Calculated properties

compound	method	remark	result
Zr adatom on a freestanding 2H-MoS$_2$ monolayer	r2SCAN+rVV10	a further charge may be stable	q at E$_F$ = E$_{VBM}$ + E$_g$/2 1 e
free-standing monolayer phosphorene with an Pt adatom	dielectric-dependent range-separated hybrid r2SCAN	-	q at E$_F$ = E$_{VBM}$ + E$_g$/2 0.00 e; one and only stable charge state 0.00 e
an adatom of Co on free-standing monolayer 2H-WSe2	rev-vdW-DF2	-	q at E$_F$ = E$_{VBM}$ + E$_g$/2 0.00 e
interstitial carbon within the layer of free-standing single-layer 2H-MoTe$_2$	r2SCAN+rVV10	-	q at E$_F$ = E$_{VBM}$ + E$_g$/2 0.00 e
Ge on Ga's site in free-standing monolayer GaS	rev-vdW-DF2	-	q at E$_F$ = E$_{VBM}$ + E$_g$/2 1 e
S-for-Mo substitution in a suspended 2H Janus MoSSe monolayer	rev-vdW-DF2	-	q at E$_F$ = E$_{VBM}$ + E$_g$/2 0.00 e
Ge on Se's site in free-standing monolayer GeSe (puckered)	HSE06 hybrid DFT	-	q at E$_F$ = E$_{VBM}$ + E$_g$/2 0.00 e; largest stable q (signed) 0.00 e; lowest accessible stable charge state q -1 e
(OH)_Se substitutional defect in an isolated InSe monolayer	dielectric-dependent range-separated hybrid r2SCAN	-	q at E$_F$ = E$_{VBM}$ + E$_g$/2 1 e; largest stable q (signed) 1 e; lowest accessible stable charge state q -1 e
Fe interstitial inside the layer of free-standing monolayer 1T-SnS$_2$	dielectric-dependent range-separated hybrid r2SCAN	a further charge may be stable	q at E$_F$ = E$_{VBM}$ + E$_g$/2 1 e; largest stable q (signed) 1 e; lowest accessible stable charge state q 0.00 e
Se-site Br in free-standing 2H-MoSe$_2$ single layer	r2SCAN+rVV10	-	q at E$_F$ = E$_{VBM}$ + E$_g$/2 1 e
Al atom adsorbed on the surface of a freestanding 1T-PtSe$_2$ monolayer	r2SCAN+rVV10	-	q at E$_F$ = E$_{VBM}$ + E$_g$/2 0.00 e
Se vacancy (V_Se) in an unsupported GaSe monolayer	r2SCAN+rVV10	-	q at E$_F$ = E$_{VBM}$ + E$_g$/2 0.00 e
Pb_B in free-standing monolayer h-BN	HSE06 hybrid DFT	a charge is only barely stable	q at E$_F$ = E$_{VBM}$ + E$_g$/2 -1 e; largest stable q (signed) 1 e; lowest accessible stable charge state q -1 e
Sn on S's site in free-standing monolayer PdS2 (pentagonal)	HSE06 hybrid DFT	-	q at E$_F$ = E$_{VBM}$ + E$_g$/2 0.00 e; largest stable q (signed) 0.00 e; lowest accessible stable charge state q -1 e
Cl on S's site beside Cl on S's site in the same plane in free-standing monolayer 2H-WS2	dielectric-dependent range-separated hybrid r2SCAN	-	q at E$_F$ = E$_{VBM}$ + E$_g$/2 1 e; largest stable q (signed) 2 e; lowest accessible stable charge state q -1 e
O$_2$_S in free-standing monolayer 1T-ZrS$_2$	rev-vdW-DF2	-	q at E$_F$ = E$_{VBM}$ + E$_g$/2 0.00 e